Computed values

Ti<sub>Si</sub> in beta-Si<sub>3</sub>N<sub>4</sub> in P6<sub>3</sub>/m (charge -2, spin 1, about Cs symmetry, nucleus: Ti with 5 N at 1.96 to 2.67 Å, part of the defect and with the most spin) was studied in PBEsol on HSE06 geometries, where its spin density integrated over the atom's Voronoi cell equals 1.269 electrons.
Within DD-PBE0 on HSE06 geometries, Co<sub>i</sub> in diamond cubic Si in Fd-3m (charge +1, spin 1, about Td symmetry, nucleus: Co with 10 Si at 2.42 to 2.74 Å, part of the defect and with the most spin) is found to have a spin density integrated over the atom's Voronoi cell of 1.595 electrons.
Within DD-PBE0 on HSE06 geometries, a nearest-neighbor O<sub>i</sub>–O<sub>i</sub> pair in alpha-quartz SiO<sub>2</sub> in P3<sub>2</sub>21 (charge -1, spin 1/2, about C1 symmetry, nucleus: Si with 4 O at 1.59 to 1.63 Å, 3.21 Å from the atom with the most spin) is found to have a spin density integrated over the atom's Voronoi cell of 0.000 electrons.
As on Hf's site in monoclinic HfO2 in P21/c (charge 0, spin 1/2, about C1 symmetry, nucleus: Hf with 7 O at 2.03 to 2.24 Å, 3.69 Å from the atom with the most spin) was studied in DD-PBE0 on HSE06 geometries (remark: this charge is never the stable one), where its spin density integrated over the atom's Voronoi cell equals 0.007 electrons.